We ran DFT-LDA on MgHg6Te7 in R3m (remark: doubtful: it includes the strain energy of another functional's geometry) and found that its formation energy is -0.17 eV per atom.
We ran r²SCAN+D3(BJ) on intermetallic Pt5Al in P-62m and found that its formation energy is -0.40 eV per atom.
We ran rev-vdW-DF2 on intermetallic Ir2ZnAl in P4/mmm and found that its formation energy is -0.53 eV per atom.
When intermetallic Hf2Pt2ZnHg in C2/m is calculated with r²SCAN+SOC, the formation energy is -0.82 eV per atom.